DFT results

With r2SCAN, we obtain for Na2BaP4O12 (space group P4/nbm) a formation energy of -2.6 eV/atom. With r2SCAN, we obtain for CsB2F7 (space group C2) a volume of 19 Å³/atom. With r2SCAN+rVV10, we obtain for Cs6SbOBr (space group F-43m) a magnetic moment of 0.0 μB/atom. Calculations on LiFe2WO6 (space group Fdd2) with r2SCAN+U yield a formation energy of -1.9 eV/atom.